DFT results

Calculations on Al2 Pt9 Zr1 (space group P4/mmm, No. 123) with r²SCAN yield a 4d-projected local density of states at the Fermi level per eV per zirconium atom of 0.17, a 5d-projected local density of states at the Fermi level per eV per platinum atom of 0.65 and a 3p-projected local density of states at the Fermi level per eV per aluminum atom of 0.056.

Calculations on CaPdAuGa2 (space group P4/nmm) with r²SCAN yield a 3d-projected local density of states at the Fermi level per eV per calcium atom of 0.37, a 4d-projected local density of states at the Fermi level per eV per palladium atom of 0.27, a 5d-projected local density of states at the Fermi level per eV per gold atom of 0.093, a 4s-projected local density of states at the Fermi level per eV per gallium atom of 0.041 and a 4p-projected local density of states at the Fermi level per eV per gallium atom of 0.48.

Calculations on Co1 Ga3 Ti4 (space group Pmm2, No. 25) with r²SCAN yield a 3d-projected local density of states at the Fermi level per eV per titanium atom of 1.03, a 3d-projected local density of states at the Fermi level per eV per cobalt atom of 0.38, a 4s-projected local density of states at the Fermi level per eV per gallium atom of 0.014 and a 4p-projected local density of states at the Fermi level per eV per gallium atom of 0.16.

Calculations on HoZnIn (space group P63/mmc) with r²SCAN yield a 5d-projected local density of states at the Fermi level per eV per holmium atom of 1.20, a 3d-projected local density of states at the Fermi level per eV per zinc atom of 0.020, a 5s-projected local density of states at the Fermi level per eV per indium atom of 0.008 and a 5p-projected local density of states at the Fermi level per eV per indium atom of 0.38.

With r²SCAN, we obtain for Al4 Fe8 U1 (space group I4/mmm, No. 139) a 6d-projected local density of states at the Fermi level per eV per uranium atom of 0.43, a 5f-projected local density of states at the Fermi level per eV per uranium atom of 0.88, a 3d-projected local density of states at the Fermi level per eV per iron atom of 0.51 and a 3p-projected local density of states at the Fermi level per eV per aluminum atom of 0.33.

With r2SCAN+rVV10, we obtain for K2 Np1 S6 Zr2 (space group C2/m, No. 12) a 6d-projected local density of states at the Fermi level per eV per neptunium atom of 0.64, a 5f-projected local density of states at the Fermi level per eV per neptunium atom of 0.13, a 4d-projected local density of states at the Fermi level per eV per zirconium atom of 1.25 and a 3p-projected local density of states at the Fermi level per eV per sulfur atom of 0.11.

With r²SCAN, we obtain for Al4 Pd2 Y5 (space group Pbam, No. 55) a 4d-projected local density of states at the Fermi level per eV per yttrium atom of 0.75, a 4d-projected local density of states at the Fermi level per eV per palladium atom of 0.12 and a 3p-projected local density of states at the Fermi level per eV per aluminum atom of 0.38.

Calculations on AgMn2S4 (space group P2/m) with r²SCAN yield a 4d-projected local density of states at the Fermi level per eV per silver atom of 0.058, a 3d-projected local density of states at the Fermi level per eV per manganese atom of 0.34 and a 3p-projected local density of states at the Fermi level per eV per sulfur atom of 0.29.

With r²SCAN, we obtain for Fe1 Hf2 Sb1 (space group P21/m, No. 11) a 5d-projected local density of states at the Fermi level per eV per hafnium atom of 0.60, a 3d-projected local density of states at the Fermi level per eV per iron atom of 0.50, a 5s-projected local density of states at the Fermi level per eV per antimony atom of 0.015 and a 5p-projected local density of states at the Fermi level per eV per antimony atom of 0.13.

With r²SCAN, we obtain for Al3 Ga2 Mg2 (space group Cmmm, No. 65) a 4s-projected local density of states at the Fermi level per eV per gallium atom of 0.079, a 4p-projected local density of states at the Fermi level per eV per gallium atom of 0.33 and a 3p-projected local density of states at the Fermi level per eV per aluminum atom of 0.29.

With r²SCAN, we obtain for ordered Sr0.5Ca0.5Au2In (space group R-3m, No. 166) a 4d-projected local density of states at the Fermi level per eV per strontium atom of 0.38, a 3d-projected local density of states at the Fermi level per eV per calcium atom of 0.28, a 5d-projected local density of states at the Fermi level per eV per gold atom of 0.069, a 5s-projected local density of states at the Fermi level per eV per indium atom of 0.080 and a 5p-projected local density of states at the Fermi level per eV per indium atom of 0.68.

With r²SCAN, we obtain for Ni3 Ti1 Zn2 (space group P-3m1, No. 164) a 3d-projected local density of states at the Fermi level per eV per titanium atom of 0.88, a 3d-projected local density of states at the Fermi level per eV per nickel atom of 0.51 and a 3d-projected local density of states at the Fermi level per eV per zinc atom of 0.011.

Calculations on Ga1 Pd1 Pu1 (space group P63/mmc, No. 194) with r²SCAN yield a 6d-projected local density of states at the Fermi level per eV per plutonium atom of 0.27, a 5f-projected local density of states at the Fermi level per eV per plutonium atom of 0.84, a 4d-projected local density of states at the Fermi level per eV per palladium atom of 0.13, a 4s-projected local density of states at the Fermi level per eV per gallium atom of 0.032 and a 4p-projected local density of states at the Fermi level per eV per gallium atom of 0.33.

Calculations on Au2 Mg5 (space group Ibam, No. 72) with r²SCAN yield a 5d-projected local density of states at the Fermi level per eV per gold atom of 0.038.

With r²SCAN, we obtain for Cu1 Ge13 P1 Si17 (space group Pm, No. 6) a 3d-projected local density of states at the Fermi level per eV per copper atom of 0.20, a 4s-projected local density of states at the Fermi level per eV per germanium atom of 0.010, a 4p-projected local density of states at the Fermi level per eV per germanium atom of 0.034, a 3p-projected local density of states at the Fermi level per eV per silicon atom of 0.084 and a 3p-projected local density of states at the Fermi level per eV per phosphorus atom of 0.15.

Calculations on Au3 Pd1 Y4 (space group Pmm2, No. 25) with r²SCAN yield a 4d-projected local density of states at the Fermi level per eV per yttrium atom of 0.88, a 4d-projected local density of states at the Fermi level per eV per palladium atom of 0.074 and a 5d-projected local density of states at the Fermi level per eV per gold atom of 0.044.

With r²SCAN, we obtain for Ga1 Ge2 Pd7 (space group I4/mmm, No. 139) a 4d-projected local density of states at the Fermi level per eV per palladium atom of 0.18, a 4s-projected local density of states at the Fermi level per eV per gallium atom of 0.055, a 4p-projected local density of states at the Fermi level per eV per gallium atom of 0.34, a 4s-projected local density of states at the Fermi level per eV per germanium atom of 0.059 and a 4p-projected local density of states at the Fermi level per eV per germanium atom of 0.35.

With r2SCAN+rVV10, we obtain for La3FeBi (space group P63/mmc) a 5d-projected local density of states at the Fermi level per eV per lanthanum atom of 0.77, a 4f-projected local density of states at the Fermi level per eV per lanthanum atom of 0.086, a 3d-projected local density of states at the Fermi level per eV per iron atom of 0.21, a 6s-projected local density of states at the Fermi level per eV per bismuth atom of 0.032 and a 6p-projected local density of states at the Fermi level per eV per bismuth atom of 0.23.

With r²SCAN, we obtain for Co1 Ir5 Sc6 (space group Cmmm, No. 65) a 3d-projected local density of states at the Fermi level per eV per scandium atom of 0.13, a 3d-projected local density of states at the Fermi level per eV per cobalt atom of 0.10 and a 5d-projected local density of states at the Fermi level per eV per iridium atom of 0.11.

With r²SCAN, we obtain for Al3 Ir2 Y1 (space group P6/mmm, No. 191) a 4d-projected local density of states at the Fermi level per eV per yttrium atom of 0.62, a 5d-projected local density of states at the Fermi level per eV per iridium atom of 0.34 and a 3p-projected local density of states at the Fermi level per eV per aluminum atom of 0.28.

With r²SCAN, we obtain for Hf4SnSb7 (space group Pm) a 5d-projected local density of states at the Fermi level per eV per hafnium atom of 0.37, a 5s-projected local density of states at the Fermi level per eV per tin atom of 0.040, a 5p-projected local density of states at the Fermi level per eV per tin atom of 0.12, a 5s-projected local density of states at the Fermi level per eV per antimony atom of 0.025 and a 5p-projected local density of states at the Fermi level per eV per antimony atom of 0.18.

Calculations on Li1 Pa8 S17 (space group C2/m, No. 12) with r²SCAN yield a 6d-projected local density of states at the Fermi level per eV per protactinium atom of 0.11, a 5f-projected local density of states at the Fermi level per eV per protactinium atom of 1.19 and a 3p-projected local density of states at the Fermi level per eV per sulfur atom of 0.025.

With r²SCAN, we obtain for O1 Sn1 Ti3 (space group Pm-3m, No. 221) a 3d-projected local density of states at the Fermi level per eV per titanium atom of 1.05, a 5s-projected local density of states at the Fermi level per eV per tin atom of 0.013, a 5p-projected local density of states at the Fermi level per eV per tin atom of 0.16 and a 2p-projected local density of states at the Fermi level per eV per oxygen atom of 0.088.

Calculations on Ge1 Pd2 (space group Pnma, No. 62) with r²SCAN yield a 4d-projected local density of states at the Fermi level per eV per palladium atom of 0.11, a 4s-projected local density of states at the Fermi level per eV per germanium atom of 0.047 and a 4p-projected local density of states at the Fermi level per eV per germanium atom of 0.25.